compound & symmetry & method & remark & result \\
\hline
BiFS$_{2}$Sr & P4/nmm & r2SCAN+rVV10 & - & valence-band hole effective mass within the ab plane 0.17 m₀; hole eff. mass (c direction) 16 m₀ \\
Br$_{6}$InRb$_{2}$Tl$_{3}$ & C2/m & HSE06 hybrid DFT & - & calculated minimum direct band gap 2.97 eV; calculated energy gap including spin-orbit interaction 2.81 eV; calculated min. direct gap (incl. SOC) 2.83 eV \\
Ti2Cd & I4/mmm & r2SCAN meta-GGA & - & ρλ product along the least favorable axis 30.3 ×10⁻¹⁶ Ω m² \\
CuMnS$_{3}$Sr & P2$_{1}$/m & r2SCAN meta-GGA & - & atomic volume 19.2 Å³/atom \\
Cs3CrSe4 & Aem2 & r2SCAN+rVV10 & - & formation energy -1.04 eV atom⁻¹ \\
GeKNaO$_{3}$ & Pna2$_{1}$ & r2SCAN shifted to the HSE06 gap & - & static refractive index n(0) 1.64; clamped-ion dielectric permittivity ε(∞) 2.67; real part of the complex refractive index at 589 nm 1.65; birefringence in the long-wavelength limit 0.045; double refraction for 589 nm light 0.047; V-number 47 \\
Al$_{11}$FeY & C2/m & r2SCAN meta-GGA & - & plasma frequency ω$_{p}$ 3.88 eV; root-mean-square Fermi velocity 4.99 ×10⁵ m/s; resistivity–mean free path product (ρλ) 18.1 ×10⁻¹⁶ Ω m²; minimum plasma energy ħω_p 3.12 eV; largest intraband plasma frequency 4.35 eV; best-axis ρλ 15.0 ×10⁻¹⁶ Ω m² \\
CrMnNbTe$_{4}$ & Cm & r2SCAN meta-GGA & - & electronic density of states at the Fermi level N(E$_{F}$) 0.24 per eV per atom \\
Cl$_{15}$MnTh$_{6}$ & Im-3m & r2SCAN+rVV10 & - & calculated energy gap including spin-orbit interaction 0.00 eV \\
CsMo$_{3}$S$_{3}$ & P6$_{3}$/m & r2SCAN meta-GGA & - & R(450 nm) 42 %; R(550 nm) 34 %; R(633 nm) 32 %; R(650 nm) 32 % \\
Al$_{3}$EuGdO$_{7}$ & P2$_{1}$ & r2SCAN shifted to the HSE06 gap & - & refractive index for 589 nm light polarised parallel to the a-axis 1.93; refractive index n$_{b}$ at 589 nm 2.05; c-axis refractive index at 589 nm 2.18 \\
IrLa & Pnma & r2SCAN meta-GGA & - & absorption cross section per particle volume (C$_{abs}$/V) for a small sphere immersed in water, 400 to 700 nm 10 μm²/μm³; absorption cross section per particle volume (C$_{abs}$/V) for a small sphere immersed in water, 700 to 1350 nm 2.8 μm²/μm³ \\
EuIr$_{2}$ & Fd-3m & r2SCAN meta-GGA & - & PDOS(E$_{F}$) of europium 5d orbitals per eV per atom of Eu 0.19; PDOS(E$_{F}$) of europium 4f orbitals per eV per atom of Eu 1.94; PDOS(E$_{F}$) of iridium 5d orbitals per eV per atom of Ir 1.01 \\
H$_{6}$IrK$_{2}$ & Fm-3m & r2SCAN meta-GGA & - & magnitude of m$_{s}$(Ir) with SOC 0.30 Bohr magnetons; net spin moment with SOC 0.76 μB per formula unit \\
BaNa$_{4}$P$_{2}$ & R-3m & r2SCAN+rVV10 shifted to the HSE06 gap & - & index of refraction at 589 nm for light polarized perpendicular to the c-axis 3.21; c-axis refractive index at 589 nm 3.41 \\
LiAgPa2S6 & R3 & r2SCAN meta-GGA & - & valence-band hole effective mass within the ab plane 2.1 m₀; hole eff. mass (c direction) 1.4 m₀ \\
CoF$_{6}$Ra$_{2}$ & I4/mmm & r2SCAN+U & - & Néel temperature 51 K; T$_{MF}$ 123 K; Weiss temperature θ$_{W}$ -126 K; total magnon bandwidth W$_{mag}$ 21 meV; highest magnon speed 9.5 km/s \\
Ga$_{2}$PdSr$_{3}$ & Pnma & r2SCAN meta-GGA & - & Pd–Ga nearest-neighbor distance 2.57 Å; Sr–Pd nearest-neighbor distance 3.18 Å \\
F$_{6}$FeLi$_{2}$Mg & P1 & r2SCAN+U & - & EFG V$_{zz}$ (Mg) 0.36 ×10²¹ V/m²; Mg quadrupolar asymmetry parameter η$_{Q}$ 0.35; magnitude of the Mg quadrupole coupling constant 1.75 MHz; highest Mg NQR frequency 0.515 MHz; EFG V$_{zz}$ (Fe) 18.8 ×10²¹ V/m²; Fe quadrupolar asymmetry parameter η$_{Q}$ 0.01 \\
Pd5Sb & C2/m & r2SCAN meta-GGA & - & electronic density of states at the Fermi level N(E$_{F}$) 0.47 per eV per atom \\
AlIr$_{7}$ & Fm-3m & r2SCAN meta-GGA & - & absorption cross section per particle volume (C$_{abs}$/V) for a small sphere immersed in water, 400 to 700 nm 9.8 μm²/μm³; absorption cross section per particle volume (C$_{abs}$/V) for a small sphere immersed in water, 700 to 1350 nm 2.5 μm²/μm³ \\
CrGdOSe$_{2}$ & C2/m & r2SCAN meta-GGA & - & ρλ product along the least favorable axis 501 ×10⁻¹⁶ Ω m² \\
AgCl$_{6}$LiPu & P-31c & r2SCAN+U & - & local magnetic moment on Pu 3.91 Bohr magnetons \\
LiCaTiF6 & Cc & r2SCAN+U & - & J$_{s}$ 0.10 T \\
AgSn3Te4 & I4/mmm & r2SCAN+rVV10 & - & CIELAB lightness L* 85; CIELAB a* 0.00; CIELAB b* 1; CIELAB chroma C* 1 \\
As$_{4}$Ba$_{2}$PaSc & P2/m & r2SCAN+rVV10 & - & energy above the ground-state hull 40 meV per atom; cohesive energy 4.87 eV atom⁻¹; mass density 6.18 g/cm³; SOC-corrected formation energy -1.406 eV atom⁻¹ \\
Cl$_{6}$MgNdTl & P-31c & HSE06 hybrid DFT & 4f levels left out & calculated minimum direct band gap 5.05 eV; calculated energy gap including spin-orbit interaction 4.99 eV; calculated min. direct gap (incl. SOC) 5.01 eV \\
AcWO4Br & C2/m & r2SCAN meta-GGA & - & 6d-projected electron count per Ac site in the occupied bands 1.0; normalized first moment of the occupied Ac 6d projected density of states about the VBM -3.43 eV; 5f-projected electron count per Ac site in the occupied bands 0.4; normalized first moment of the occupied Ac 5f projected density of states about the VBM -2.78 eV; 5d-projected electron count per W site in the occupied bands 3.1; normalized first moment of the occupied W 5d projected density of states about the VBM -4.96 eV \\
AlFeNi$_{4}$ & C2/m & r2SCAN meta-GGA & - & ρλ product along the least favorable axis 22.0 ×10⁻¹⁶ Ω m² \\
CdPo & F-43m & r2SCAN+rVV10 & - & Cd–Po nearest-neighbor distance 2.90 Å \\
B$_{4}$CaO$_{7}$ & Pmn2$_{1}$ & r2SCAN meta-GGA & - & B/G 1.17; v$_{l}$ 9.61 km/s; shear wave velocity 6.08 km/s; average sound speed v$_{avg}$ 6.68 km/s; Debye temperature 992 K; lower limit of lattice thermal conductivity 3.0 W/(m·K) \\
C$_{3}$V$_{2}$Zr$_{2}$ & C2/m & r2SCAN meta-GGA & - & electronic density of states at the Fermi level N(E$_{F}$) 0.45 per eV per atom \\